{"formula": "Cu8Al", "sg": "No. 139", "xc": "r²SCAN", "shear modulus [GPa]": 56, "elastic modulus (E) [GPa]": 149}
{"formula": "Tb3B2N4", "sg": "No. 71", "xc": "r²SCAN", "shear modulus [GPa]": 109, "elastic modulus (E) [GPa]": 272}